{"formula": "Heusler SnPd2Y", "case": "(100) facet", "xc": "r²SCAN", "remark": "perhaps lowered by a distortion", "surface energy [J/m2]": 1.22}